DFT results

When trigonal PbSi3C2Ge2 (P3m1) is calculated with MACE-MPA-0 (machine-learned potential), the V/N is 16.7 A^3/atom.
We ran WC on tetragonal GeSi5 (I-4m2) and found that its V/N is 20.4 A^3/atom.
When InFe2GaO6 (P-3m1) (spins alternating (0001) planes) is calculated with PBE+U, the largest atomic spin magnetic moment is 4.190 μB.
When monoclinic In4Ga2Sb3As3 (Cm) is calculated with PBEsol+D3(BJ), the calculated Eg is 0.00 eV.
When t-ZrO2 is calculated with HSE, the calculated Eg is 5.68 eV. Experimentally, it has a band gap of 5.8 eV (tetragonal).
We ran PBE+U on rhombohedral PbFe2TiO6 (R3) (in the BaFe2TiO6 lattice) (remark: doubtful) and found that its conduction-band effective mass is 5.96 m_e.
When monoclinic In2Al8P5Sb5 (Cm) (under uniaxial strain of +1.5% in the [010] direction) is calculated with mBJ, the hole eff. mass (directional harmonic avg.) is 0.388 m_e.
When anatase TiO2 is calculated with PET-OMat-S (machine-learned potential), the lowest optical-branch frequency at the BZ center (negative for an imaginary mode) is 98.25 1/cm.
When orthorhombic NaLiMn2S4 (Pmm2) is calculated with GGA-PBE (remark: not the ground state), the magnetization M is 0.99 μ_B/atom.
When tetragonal FePdNi2 (P4/mmm) is calculated with revTPSS, the calculated Eg is 0.00 eV.
We ran bond-order (force field) on wurtzite CdSe (P63mc) (under uniaxial strain of +1% in the [0001] direction) and found that its lowest optical-branch frequency at the BZ center (negative for an imaginary mode) is 56.08 1/cm.
When trigonal CsScMo2O8 (P-3m1) (under uniaxial strain of +0.5% in the [1-100] direction) is calculated with r²SCAN, the calculated minimum direct energy gap is 4.124 eV.
We ran r²SCAN on InGa2AlO6 (Cm) (at 3 GPa) and found that its conduction-band effective mass is 0.27 m_e.
When rhombohedral ordered Mg0.5Zn0.5O (R3m) (biaxial ε∥ = -4.5%, (0001) plane) is calculated with rigid-ion Morse (force field), the elastic strain energy is 37.60 meV/atom and the average in-plane stress (tensile positive) is -11.77 GPa.
When monoclinic Y2ScInN4 (Cm) is calculated with GGA-PBE, the V/N is 13.6 A^3/atom.
When orthorhombic PbRu3O8 (Cmmm) is calculated with GFN1-xTB (tight binding), the V/N is 11.6 A^3/atom.
We ran r2SCAN+rVV10 on rhombohedral ordered Ge0.125Si0.875C (R3m) (biaxial ε∥ = +1.6%, (0001) plane) and found that its V/N is 10.8 A^3/atom.
When ceria (CeO2) (biaxial ε∥ = -2%, (111) plane) is calculated with GGA-PBEsol (remark: doubtful), the conduction-band effective mass is 3.30 m_e.
We ran MACE-MPA-0+D3(BJ) (machine-learned potential) on Sb2Te3 (Pnma) and found that its lowest optical-branch frequency at the BZ center (negative for an imaginary mode) is 10.77 1/cm.
When cubic RhAl3 (Pm-3m) is calculated with optB88-vdW (remark: without LO-TO splitting), the highest-frequency Γ mode without LO–TO splitting is 351 1/cm.
When trigonal TaSiCSn (P3m1) is calculated with WC, the calculated Eg is 0.00 eV.
When monoclinic ordered PbS0.5Se0.5 (P21/m) (under uniaxial strain of -1.2% in the [001] direction) is calculated with MACE-MPA-0 (machine-learned potential), the elastic strain energy is 0.512 meV/atom and the uniaxial stress (tension positive) is -0.469 GPa.
When tetragonal HgSnSeTe (P4/mmm) is calculated with PET-MAD-S 1.6 (machine-learned potential), the lowest optical-branch frequency at the BZ center (negative for an imaginary mode) is -75.33 1/cm.
We ran GGA-PBEsol on delafossite YCuO2 (R-3m) (+0.5% uniaxial strain along [0001]) and found that its static relative permittivity is 10.9.
When a two-dimensional structure of Ti3SnSe8 (in-plane strain: -2%, biaxial) is calculated with GFN1-xTB (tight binding), the elastic strain energy is 4.259 meV/atom and the mean normal membrane stress (tension positive) is -0.954 N/m.
When CoNiCuAl3 (P4mm) (on the lattice of PtNiCuAl3) is calculated with GGA-PBEsol, the ⟨dNN⟩ is 2.542 Å and the mean distance between the cobalt site and the 14 closest atoms is 2.707 Å.
We ran revPBE+D3(BJ) on triclinic CsSrBr3 (P1) and found that its conduction-band effective mass is 0.38 m_e.
When orthorhombic ordered W0.75Mo0.25Se2 (Imm2) (+1% (001) biaxial strain, out-of-plane dimension fixed) is calculated with GFN1-xTB (tight binding), the hole eff. mass (directional harmonic avg.) is 1.166 m_e.
When CdHg5S6 (Pm) is calculated with SevenNet-l3i5+D3(BJ) (machine-learned potential), the V/N is 26.0 A^3/atom.
We ran PET-OMat-S (machine-learned potential) on VCo3N (Pm-3m) (+1% biaxial strain in the (001) plane) and found that its V/N is 10.8 A^3/atom.
We ran GGA-PBE on BaCaTi2O6 (P4/mmm) (at 4 GPa) and found that its conduction-band effective mass is 0.58 m_e.
We ran r²SCAN on rhombohedral PbSc2B2O7 (R32) (+2% [0001] uniaxial strain, lateral dimensions fixed) and found that its elastic strain energy is 1.954 meV/atom and its uniaxial stress (tension positive) is 2.214 GPa.